Calculated properties

LAK on r2SCAN geometries run on amorphous multicomponent oxide with In, Ga and Zn cations in a mole ratio of 2:3:1, O atom (bonded to 1 In, 2 Ga and 1 Zn; 2.73 Å from the defect) at an O vacancy (charge 0; the missing O was bonded to 1 In and 2 Ga; nearest metals Ga at 1.5 Å, Ga at 1.5 Å, In at 2.3 Å, Ga at 2.7 Å and Ga at 3.5 Å) (remark: such values missed their lab check; a learned potential made the glass; the sign means little, as η is near 1) finished: ¹⁷O quadrupole coupling constant (C_Q) = -3.07 MHz
LAK on r2SCAN geometries run on InGaZnO4 (amorphous, low density, 5.53 g/cm³), O atom (bonded to 3 In and 1 Zn; 3.63 Å from the defect) at interstitial H (charge +1; as a hydroxyl; nearest metals Zn at 2.5 Å, In at 2.6 Å, In at 2.6 Å, In at 2.7 Å and Ga at 2.9 Å) (remark: such values missed their lab check; a learned potential made the glass) finished: ¹⁷O quadrupole coupling constant (C_Q) = -2.74 MHz
transition-state theory on rev-vdW-DF2//r2SCAN+rVV10 run on clean (2×2)-reconstructed GaN(000-1) with gallium adatoms, reaction SiH4(g) → SiH3* + H* (dissociative adsorption; SiH3 goes to the Ga adatom and H to the N rest atom) at an adatom and the nearest rest atom (bare Ga and bare N), cell cross-section 1.05 nm² parallel to the surface (remark: r2SCAN+rVV10 missed its lab check on barriers; a lower path may exist) finished: log₁₀ of the rate of crossing the barrier from the gas, per free site, in s⁻¹, at p = 1 Torr and T = 700 °C = 4.0, log₁₀ of the rate of crossing the barrier from the gas, per free site, in s⁻¹, at p = 1 Torr and T = 900 °C = 3.9, log₁₀ of the rate of crossing the barrier from the gas, per free site, in s⁻¹, at p = 1 Torr and T = 1100 °C = 3.9, common logarithm of the rate constant in s⁻¹ for the adsorbed reactant to cross the barrier at 700 °C = 11.7
transition-state theory on rev-vdW-DF2//r2SCAN+rVV10 run on α-cristobalite SiO2(101) with 4.9 single silanols per nm², reaction O-H* + RuO4 → O-RuO3(OH)*, 1.63 nm² cell, gas at 10 Pa (remark: this method missed its lab check on sticking probabilities) finished: activation energy for reaction out of the adsorbed state from the Arrhenius equation at 250 °C = 1.12 eV, log10 of the forward rate constant from the adsorbed state (s⁻¹) at 250 °C = 1.0, decadic logarithm of the reverse reaction rate constant, k in s⁻¹, at 250 °C = 11.3, log10 of the forward rate per site in s⁻¹ at 250 °C, ignoring the reverse reaction = -7.8
HISS run on nitrogen-on-oxygen substitutional defect in amorphous indium-gallium-zinc oxide (In:Ga:Zn molar ratio of 4:2:3), O position, pre-defect bond distances (Å): 1.88 (Ga), 2.05 (Zn), 2.06 (Zn), 2.41 (In) (remark: a learned potential made the glass; not checked against measurements, and a related check on crystals missed; a single hole may be bound too weakly; one site in one model) finished: charge-state transition level (+1/0) under the CBM = 1.20 eV, charge-state transition level (0/-1) under the CBM = 1.75 eV, charge-state transition level (+1/0) referenced to the VBM = 2.11 eV, charge-state transition level (0/-1) referenced to the VBM = 1.56 eV
rev-vdW-DF2//r2SCAN+rVV10 run on Mo(110) with 3.6 F/nm² on the terrace, etch step *MoF4 + *F → MoF5(g) (the Mo is an adatom, and takes F from the terrace), simulation cell with a 1.12 nm² cross-section parallel to the surface (remark: not checked against measurements; a higher saddle may lie on the way; its electronic state is in doubt) finished: activation energy barrier = 0.91 eV
r²SCAN run on Rh (space group Fm-3m), substitutional Au impurity (Au_Rh) finished: relaxation volume V_rel calculated with a supercell of 216 lattice sites = 3.8 Å³, d_min(defect–Rh) = 2.73 Å, Bader charge of the Au defect atom = -0.27 e
r2SCAN+rVV10 run on clean W(110), reaction HfCp(OMe)3 → Hf(C5H5)(OMe)2* + OMe* (HfCp(OMe)3 = (cyclopentadienyl)trimethoxohafnium) at a full inhibitor layer of bis(dimethylamino)dimethylsilane (bound by SiMe2(NMe2)2 → SiC4H12N* + C2H6N*; 1.3 per nm²), cell footprint 1.48 nm² (remark: not checked against measurements; a spectator ligand has slipped on or left its metal; an unconfirmed saddle; the inhibitors move aside, over an unknown barrier) finished: transition-state energy relative to the separated reactants = 1.30 eV, reaction barrier from the adsorbed state = 1.95 eV, ΔE‡ shift of the TS level by the inhibitor (inhibited − uninhibited, best site on each) = 4.60 eV
RPA@PBEsol//r2SCAN+rVV10 run on NH3 adsorbed on monolayer WS2 (freestanding), adsorbed as the whole molecule, 0.72 per square nanometre (remark: not checked against measurements) finished: ΔE_ads (negative means binding) = -0.10 eV
HSE run on monoclinic ZrO2 (space group P21/c), S atom occupying an O lattice site (S_O), O site with Zr coordination number 3 and average bond distance 2.09 Å, supercell moment 1 μB for charge +3, 0 μB for charge +2, metastable atomic arrangement for charge +2 (remark: it has rearranged away from the named sites; one charge is never the lowest (negative U); the host also self-traps holes; such energies were too low in their lab check) finished: vertical emission energy for recombination of a valence band hole with the defect in charge state +2 = 0.08 eV, vertical hole photoionization energy of the defect in charge state +3 = 2.18 eV
PBEsol on rescaled r2SCAN geometries run on MoP (space group P-6m2), freestanding (10-10) thin film (t = 1.12 nm), asymmetric slab of 8 atomic layers, ordered Cl adlayer of 9.7 atoms/nm² on the P-terminated top surface, T = 300 K, transport along [0001] (remark: not checked against measurements; the adsorbed atoms are so close that they probably repel and overlap) finished: ballistic conductance per unit width = 7.47 G₀/nm, specific ballistic conductance G_b/A = 0.520 ×10¹⁵ S/m², conductance per unit cross section relative to bulk in the ballistic limit = 0.686, conductivity relative to bulk at the same constant relaxation time = 0.392, ballistic conductance relative to the clean film along the same crystal direction = 0.847
optB88-vdW//r2SCAN+rVV10 run on non-crystalline Al2O3 with 7.2 surface OH groups per square nanometer, reaction O-H* + SiMe2(NMe2)2 → O-SiMe2(NMe2)* + HNMe2 (SiMe2(NMe2)2 = bis(dimethylamino)dimethylsilane), cell footprint 1.11 nm² (remark: not checked against measurements; one patch of a glass that a learned potential made; the slab has a lower form) finished: overall reaction energy, separated reactants to separated products = -1.09 eV